First-principles data

1. Ta2N2PCl (Pc), (010) biaxial strain, ε = +2%: GGA-PBE computed band gap 0.0 eV
2. ZrHfS4 (P-4m2): GGA-PBE lowest optical phonon frequency at Γ (imaginary shown as negative) -67.11 1/cm
3. AgCuCd (Imma): MACE-MPA-0 (machine-learned potential) shear modulus (VRH average) 25.32 GPa, Young's modulus (Voigt–Reuss–Hill average) 68.47 GPa
4. TiPbO2Se (Pmm2): vdW-DF-cx average volume per atom 18 Å^3/atom
5. FeTlCs2F6 (Fm-3m): r²SCAN maximum local spin moment 4.239 μB
6. AlGa2PAs2 (P3m1): GFN1-xTB (tight binding) elastic tensor component C44 28.26 GPa, νH 0.276, empirically estimated Vickers hardness 4.743 GPa, longitudinal acoustic velocity (polycrystalline average) 4.913 km/s, S-wave velocity of the polycrystalline material 2.731 km/s, θD from the mean sound velocity 319.3 K
7. Cd2MgSe2Te (P3m1): GGA-PBE a-axis length 4.454 Å, lattice parameter c 10.88 Å, crystal density 4.750 g/cm³, ⟨dNN⟩ 2.670 Å
8. PdMnSbBi (P3m1), +1.5% biaxial strain in the (0001) plane, other dimensions held: GGA-PBEsol D(E) averaged from about 0.4 eV below to about 0.4 eV above EF 0.621 states/eV per atom, maximum local spin moment 3.488 μB, E_strain 4.404 meV atom⁻¹, direction-averaged in-plane stress σip (positive for tension) 2.271 GPa
9. Zr2Hf3N5 (R-3m): SevenNet-0 (machine-learned potential) compression modulus 271 GPa
10. simple cubic Si, P = 10 GPa: GFN1-xTB (tight binding) compression modulus 162 GPa [measured: Si (cubic diamond, Fd-3m) at ambient pressure: bulk modulus = 98 GPa (298 K)]
11. Na2S (P63/mmc): GGA-PBE computed band gap 1.8 eV
12. layered hexagonal ScN: HSE03 computed band gap 1.2 eV [measured: ScN (Fm-3m): band gap = 0.9 eV]